Simulation summary

Within HSE06, Sr₂GeS₄ [P2₁/m, No. 11] is found to have a volume per atom of 25 Å³ per atom.
Sn₂Ir₂Mg [P-3m1, No. 164] (biaxial ε_∥ = +0.75%, (11-20) plane) was studied in PBEsol, where its softest optical mode frequency at q = 0 (negative if unstable) equals 73.79 cm-1.
SrAs2Sc2O7 [R32] was studied in r2SCAN+D3(BJ), where its static dielectric constant ε_0 equals 7.
Al₄Zn₃Ca [P4/mmm, No. 123] was studied in LDA, where its ΔH_f equals -0.2 eV atom⁻¹.